DFT results

Q: What does r²SCAN+SOC give for the (100) surface of TaSiP (P4/nmm) (6.8 Å film)?
A: The surface energy γ is 2.1 J/m^2.

Q: What does PET-OMat-S (machine-learned potential) give for the (110) face of zircon-type O4ScV (I4_1/amd) (9.6 Å film)?
A: The surface energy γ is 0.7 J/m^2.